formula & space group & system & method & remark & result \\
\hline
Mo(NMe2)4 adsorbed on hydroxylated α-Al2O3(0001), with 15.3 bridging OH per nm² & - & coverage 0.73 per nm², intact & r2SCAN+rVV10 & - & net charge of the adsorbed species by Bader partitioning 0.01 e; ΔE$_{vac}$ on adsorption -0.05 eV \\
adsorbate-free Ru(0001) surface & - & ordered monolayer of the alcohol C12H26O (R-OH → RO* + ½ H2, R = dodecyl), packing density 5.29 molecules/nm², 1 per supercell & r2SCAN+rVV10 on rev-vdW-DF2 geometries & this kind of calculation missed its lab check; such changes were mostly too negative & work function shift ΔΦ on coating -2.12 eV \\
TiN (100), bare & - & reaction Hf(NEtMe)4 → Hf(NEtMe)3* + NEtMe* (Hf(NEtMe)4 = tetrakis(ethylmethylamido)hafnium), surface cell area 1.16 nm² & RPBE//r2SCAN+rVV10 & r2SCAN+rVV10 missed its lab check on barriers; crowded by its periodic images & activation barrier from the adsorbed state 1.25 eV; TS energy relative to separated reactants 2.64 eV \\
BH$_{3}$ adsorbed on silanol-terminated α-quartz SiO$_{2}$(0001), 9.7 geminal Si–OH nm⁻² & - & molecular adsorption, coverage 0.70 nm⁻² & r2SCAN+rVV10 & this method missed its lab check; counts from the monomer, though the vapour can be largely dimers & adsorption energy (negative if bound) -0.95 eV \\
C & Fd-3m & Al on C's site, in its lowest form at each charge & HSE06 & a charge isn't stable at this strain & thermodynamic transition level +1/0 above the valence band edge for -2% biaxial strain on (001), in the most stable defect orientation -0.028 eV; thermodynamic transition level +1/0 above the valence band edge for +2% biaxial strain on (001), in the most stable defect orientation -0.162 eV; thermodynamic transition level (+1/0) relative to the valence band maximum, uniaxial stress along [110] giving -1% strain, energetically preferred orientation -0.013 eV \\
fcc Ir(111) / L12 Al3Sc(111) junction & - & from bottom to top, interface supercell of 13:3 surface cells, strain no more than 1.1%, close-packed rows 16° off those of the crystal before & PBEsol + Landauer transport & the same calculation in r2SCAN missed its lab check on sharp joins of pure metals; an idealized interface & specific resistance 1.50 fΩ m²; average reflection probability R for electrons incident from the lower Ir side 80.1 %; mean electron reflection probability for incidence from the upper Al$_{3}$Sc 31.7 %; Landauer conductance per unit cross-sectional area 0.3735 ×10¹⁵ S/m² \\
gaseous RuOCl3⁺ & - & triplet, cation of: trichlorooxoruthenium & r2SCAN-D4//ωB97X-D3(BJ) & the singlet is spin-contaminated, so the true gap is probably about twice this & triplet-to-singlet electronic energy change 0.21 eV \\
H-terminated Si(100)-(2×1), one H per dimer atom & - & etch step H2O2(g) → H2O (near the surface, with no covalent bond to it) + O (on its neighbour Ge and a further Si), with the surface's Ge-Si parted (the first reaction of H2O2 near the Si-Ge back bond of (*Ge)(*Si)(*SiH)SiH; Ge in place of one of the site's Si neighbours), 1.18 nm² supercell & transition-state theory on HSE06-D3(BJ)//r2SCAN+rVV10 & r2SCAN+rVV10 missed its lab check on barriers; another bond may react more easily & log10 r (r in s⁻¹ per free site) from the gas phase at 1 Torr, 25 °C -13.1; log10 r (r in s⁻¹ per free site) from the gas phase at 1 Torr, 250 °C -6.5; log10 r (r in s⁻¹ per free site) from the gas phase at 1 Torr, 600 °C -2.8; base-10 logarithm of the forward rate constant in s⁻¹ at 25 °C, with the adsorbed state as the initial state -6.8; base-10 logarithm of the forward rate constant in s⁻¹ at 250 °C, with the adsorbed state as the initial state 1.2 \\
gaseous SnMeCl2 & - & name: dichloro(methyl)tin & ωB97M-V//ωB97X-D3(BJ) & - & Sn 5p weight in the hole orbital created by vertical ionization 35 %; Cl 3p weight in the hole orbital created by vertical ionization 23 %; Sn 5s weight in the hole orbital created by vertical ionization 22 %; C 2p weight in the hole orbital created by vertical ionization 13 %; fraction of the vertically ionized orbital outside the occupied free-atom shells 4 %; root-mean-square radius of the orbital emptied on vertical ionisation 2.0 Å \\
breakup of surface-bound SiHOCH(CH$_{3}$)$_{2}$ into surface-bound SiOCH(CH$_{3}$)$_{2}$ and H fragments on (021)-oriented, Si-terminated C49 TiSi$_{2}$ (crystal axes chosen so that a < c < b) & - & - & harmonic transition-state theory on r2SCAN+rVV10//rev-vdW-DF2 & the same calculation in rev-vdW-DF2 missed its lab check on barriers; the surface itself rearranges & base-10 logarithm of the forward reaction rate constant in s⁻¹ at 200 °C 12.6; base-10 logarithm of the forward reaction rate constant in s⁻¹ at 300 °C 12.8; base-10 logarithm of the forward reaction rate constant in s⁻¹ at 400 °C 13.0 \\
non-crystalline InGaZnO$_{4}$ & - & O atom (neighbours Zn at 1.96 Å (which has 4 O), Zn at 2.03 Å (4 O), In at 2.19 Å (6 O), In at 2.23 Å (6 O); 2.58 Å from the defect) at an O vacancy (charge +2; the missing O was bonded to 1 Ga and 2 Zn; nearest metals Zn at 2.2 Å, Ga at 2.5 Å, Zn at 2.8 Å, Ga at 3.1 Å and Ga at 3.5 Å) & HSE06 on r2SCAN geometries & such values missed their lab check; a learned potential made the glass & ¹⁷O QCC (C_Q) 2.21 MHz; electric-field-gradient (EFG) asymmetry η 0.84 \\
Ni–CH$_{2}$CHCH bond cleavage in adsorbed Ni(CH$_{2}$CHCH), giving Ni* + CH$_{2}$CHCH*, on Ni(111) & - & - & r2SCAN+rVV10//rev-vdW-DF2 & the same calculation in rev-vdW-DF2 missed its lab check & energy barrier for the surface reaction from the adsorbed initial state 0.27 eV \\
aqueous conversion of [NiCl3(H2O)3] (octahedral, doublet) to [NiCl3(H2O)2] (square pyramidal, doublet) & - & balanced with H2O(l) & PBE0-D3(BJ)/SMD//B3LYP-D4 with no outer waters & not checked against measurements; spin-contaminated & standard Gibbs energy difference (products − reactants) at 25 °C 13.1 kJ mol⁻¹ \\
m-ZrO$_{2}$($\bar{1}$11) hydroxylated with 4.5 bridging OH nm⁻² & - & tricarbonyl(trimethylenemethane)ruthenium adsorbed on a full inhibitor layer of 3-hexyne (bound by hexyne + H* → C6H11*; 3.0 per nm²), supercell area 1.33 nm², p$_{gas}$ = 10 Pa & transition-state theory on optB88-vdW//r2SCAN+rVV10 & not checked against measurements; with estimated vibrations & log10 θ$_{mol}$,eq (fractional, non-reactive) at 250 °C -8.5 \\
H_i in a-In-Ga-Zn-O (In:Ga:Zn = 2:1:1) & - & - & HISS & a learned potential made the glass; not checked against measurements & width (standard deviation) of the distribution of (+1/-1) transition levels over sites (charge -1 limited to the hydride form) 0.19 eV \\
reaction Ni(tmeda)* → Ni* + tmeda* on Si-terminated NiSi2(111) & - & tmeda: tetramethylethylenediamine & harmonic transition-state theory on RPBE//rev-vdW-DF2 & - & base-10 logarithm of the forward reaction rate constant in s⁻¹ at 200 °C 9.1; base-10 logarithm of the forward reaction rate constant in s⁻¹ at 300 °C 9.7; base-10 logarithm of the forward reaction rate constant in s⁻¹ at 400 °C 10.2; 300 °C reverse rate constant per site at unit coverages, log10(k/s⁻¹) 12.1 \\